crystal & symmetry & system & method & remark & result \\
\hline
cuprous oxide (Cu$_2$O) & Pn-3m, No. 224 & $\mathrm{Nb_{Cu}}$ & r2SCAN & this charge state isn't settled & distance from the Nb atom to its nearest neighbour, O (charge +2) 1.98 Å; displacement of the Nb atom from the lattice site (charge +2) 0.02 Å \\
magnesium aluminate spinel & - & $\mathrm{Nb_{Al}}$ & HSE06 & - & distance from the Nb atom to its nearest neighbour, O (charge +2) 1.97 Å; displacement of the Nb atom from the lattice site (charge +2) 0.00 Å; distance from the Nb atom to its nearest neighbour, O (charge +1) 2.01 Å; displacement of the Nb atom from the lattice site (charge +1) 0.00 Å; distance from the Nb atom to its nearest neighbour, O (charge 0) 2.08 Å; displacement of the Nb atom from the lattice site (charge 0) 0.00 Å \\